DFT results

orthorhombic Au2BiIn3Ni10 (#47) was studied in MACE-MPA-0 (machine-learned potential), where its Hill-averaged shear modulus GH equals 55.31 GPa, its Hill-averaged Young's modulus equals 146.1 GPa, its Poisson's ratio νH in the Hill approximation equals 0.321, its longitudinal acoustic velocity (polycrystalline average) equals 4.336 km s⁻¹, its polycrystalline transverse sound velocity equals 2.228 km s⁻¹ and its θD from elastic constants equals 306.1 K. Within PET-OMat-S (machine-learned potential), monoclinic Al3Eu3Ge2SiZn6 (#5) is found to have a Hill-averaged shear modulus GH of 42.66 GPa, a Hill-averaged Young's modulus of 104.1 GPa, a Poisson's ratio νH in the Hill approximation of 0.220, a longitudinal acoustic velocity (polycrystalline average) of 4.362 km s⁻¹, a polycrystalline transverse sound velocity of 2.613 km s⁻¹ and a θD from elastic constants of 319.6 K. Within PET-OMat-S (machine-learned potential), tetragonal GeS2Sr (#123) is found to have a Hill-averaged shear modulus GH of 31.63 GPa, a Hill-averaged Young's modulus of 79.33 GPa, an elastic stiffness constant C11 of 94.39 GPa, an elastic stiffness constant C12 of 44.47 GPa, an elastic stiffness constant C13 of 19.37 GPa and an elastic stiffness constant C33 of 128.9 GPa. Within MACE-MPA-0 (machine-learned potential), tetragonal CoMo2Ni (#123) (at the lattice parameters of Mo2RhCo) is found to have a Hill-averaged shear modulus GH of 78.94 GPa, a Hill-averaged Young's modulus of 205.1 GPa, an elastic stiffness constant C11 of 253.0 GPa, an elastic stiffness constant C12 of 158.0 GPa, an elastic stiffness constant C13 of 116.1 GPa and an elastic stiffness constant C33 of 247.3 GPa. Within PET-OMAD-S (machine-learned potential), orthorhombic GeSi2W2Zr (#38) is found to have a Hill-averaged shear modulus GH of 38.99 GPa, a Hill-averaged Young's modulus of 108.9 GPa, a Poisson's ratio νH in the Hill approximation of 0.397, a longitudinal acoustic velocity (polycrystalline average) of 4.647 km s⁻¹, a polycrystalline transverse sound velocity of 1.922 km s⁻¹ and a θD from elastic constants of 260.2 K. trigonal Br6CdCrIn (#149) was studied in SevenNet-l3i5 (machine-learned potential), where its Hill-averaged shear modulus GH equals 7.28 GPa, its Hill-averaged Young's modulus equals 18.86 GPa, its elastic stiffness constant C11 equals 33.73 GPa, its elastic stiffness constant C12 equals 16.77 GPa, its elastic stiffness constant C13 equals 8.08 GPa and its elastic stiffness constant C33 equals 16.83 GPa. Within SevenNet-l3i5 (machine-learned potential), tetragonal CrMoO6 (#123) is found to have a Hill-averaged shear modulus GH of 73.71 GPa, a Hill-averaged Young's modulus of 190.8 GPa, an elastic stiffness constant C11 of 411.2 GPa, an elastic stiffness constant C12 of 36.71 GPa, an elastic stiffness constant C13 of 22.54 GPa and an elastic stiffness constant C33 of 406.1 GPa. monoclinic C4Hf2TiW (#12) was studied in SevenNet-0 (machine-learned potential), where its Hill-averaged shear modulus GH equals 114.0 GPa, its Hill-averaged Young's modulus equals 298.0 GPa, its Poisson's ratio νH in the Hill approximation equals 0.306, its longitudinal acoustic velocity (polycrystalline average) equals 5.934 km s⁻¹, its polycrystalline transverse sound velocity equals 3.135 km s⁻¹ and its θD from elastic constants equals 463.7 K. Al was studied in PET-OMat-S (machine-learned potential), where its Hill-averaged shear modulus GH equals 26.71 GPa, its Hill-averaged Young's modulus equals 71.72 GPa, its Poisson's ratio νH in the Hill approximation equals 0.343, its longitudinal acoustic velocity (polycrystalline average) equals 6.397 km s⁻¹, its polycrystalline transverse sound velocity equals 3.129 km s⁻¹ and its θD from elastic constants equals 411.6 K. In the lab, Al (Fm-3m) shows a shear modulus of 26.2 GPa (fcc, 99.996 mass% purity), a Young's modulus of 70.3 GPa (isotropic), a Poisson's ratio of 0.34 (pure, soft), a longitudinal speed of sound of 6420 m/s (298 K, rolled), a transverse speed of sound of 3.04 km/s (298 K) and a Debye temperature of 398 K (calorimetric, fitted to heat capacity curve). Within r2SCAN+rVV10, monoclinic FeI3 (#12) (remark: doubtful: the cell is unstable against strain in DFT) is found to have a Hill-averaged shear modulus GH of 9.84 GPa, a Hill-averaged Young's modulus of 24.40 GPa and a Poisson's ratio νH in the Hill approximation of 0.240. Within r2SCAN meta-GGA, cubic Cu3V (#221) (remark: doubtful) is found to have a Hill-averaged shear modulus GH of 45.82 GPa, a Hill-averaged Young's modulus of 124.2 GPa, a Poisson's ratio νH in the Hill approximation of 0.355, a longitudinal acoustic velocity (polycrystalline average) of 5.061 km s⁻¹, a polycrystalline transverse sound velocity of 2.399 km s⁻¹ and a θD from elastic constants of 345.4 K. Within PET-OMAD-S (machine-learned potential), Sc2Ni2O7 (Fd-3m) is found to have a Hill-averaged shear modulus GH of 122.1 GPa, a Hill-averaged Young's modulus of 309.1 GPa, an elastic stiffness constant C11 of 382.8 GPa, an elastic stiffness constant C12 of 138.9 GPa, an elastic stiffness constant C44 of 122.1 GPa and a Poisson's ratio νH in the Hill approximation of 0.266.